Simulation summary

PBEsol predicts that the band of the bend of OH bonded to Si (mixed with the Si-O stretch of OH bonded to Si; motion of the slab's own bonds; the higher in wavenumber of 2 such; one mode per cell) at the reacting site after the step Mg-O-H* + HfCl4 → Mg-O-HfCl3* + HCl (earlier: MgCp2 binds at O-H and loses Cp as CpH, then H2O replaces the grafted group's Cp with OH, releasing CpH) on α-cristobalite SiO2(101) surface with 4.9 single silanol groups per nm² (supercell cross-section 1.6 nm²) (remark: not checked against measurements; the product may have lower forms; rough, from few k-points) has an IR intensity per cell summed over both in-plane directions of 18 km/mol.